{"formula": "hexagonal LaAuSn", "sg": "P6_3/mmc, hexagonal", "xc": "MACE-MPA-0 (machine-learned potential)", "volume [Å³/atom]": 26.9}